Calculated properties

aqueous NO2⁻, singlet; ligand, in any protonation state: nitrite by ωB97M-V/SMD//B3LYP-D4 with 12 explicit outer waters -> mean total intrinsic atomic orbital charge on the outer waters -0.31 e
[Ga(OH)(H2O)5]²⁺ complex in water, octahedrally coordinated, singlet spin state by ωB97M-V/SMD//B3LYP-D4 with 12 explicit outer waters (remark: a structure keeps a stray imaginary mode) -> mean total intrinsic atomic orbital charge on the outer waters 0.63 e
aqueous [Sr(OH)(H2O)7]⁺, square antiprismatic, singlet by ωB97M-V/SMD//B3LYP-D4 with 12 explicit outer waters -> mean total intrinsic atomic orbital charge on the outer waters 0.18 e
aqueous [Ga(OH)3(H2O)2], trigonal bipyramidal, singlet by ωB97M-V/SMD//B3LYP-D4 with 12 explicit outer waters -> mean total intrinsic atomic orbital charge on the outer waters -0.07 e